Calculations on a film with its surfaces parallel to the (100) planes of Al2Y4O (thickness: approx. 11 Å, indexing: ordered cell, substitution: In for outermost Y) with PBEsol yield a work function of 3.50 eV. With r2SCAN+D3(BJ), we obtain for the Al2ZnAu2 (010) surface [Pmmn, No. 59] (film 4.3 angstroms in thickness) a density of states within about 0.2 eV of the Fermi level of 0.380 states/eV per atom. Calculations on neutral antisite Ag on the P sublattice (3-fold site) in Zn2Ag2Ca3P4 [P-3m1, No. 164] (33-site supercell) with PBEsol yield a density of states within about 0.4 eV of the Fermi level of 0.242 states/eV per atom. With LDA, we obtain for a two-dimensional (2D) nanosheet of SnGa2I6 [R3, No. 146] (thickness of 2 layers) an ionization energy of 6.07 eV. With vdW-DF3-opt1, we obtain for the (010) surface of SrCaO4 [C2/m] (7.1 Å film) a calculated band gap of 1.87 eV. Calculations on an Ir substitutional on Ru in AlRuTi4N2 [P-6m2, No. 187] (sublattice concentration 1/4) with HSE03 yield a density of states within about 0.4 eV of the Fermi level of 0.450 states/eV per atom. With PBEsol+D3(BJ), we obtain for Au2AsPO8 [C2, No. 5] (remark: doubtful: it includes the strain energy of another functional's geometry) an energy of mixing from AuPO4 and AuAsO4 in the C2/c structure of 3.624 meV/atom. With PBEsol, we obtain for the ZrSc4N5 (010) surface [Immm, No. 71] (film 8.9 angstroms in thickness) a surface energy of 1.44 J/m2.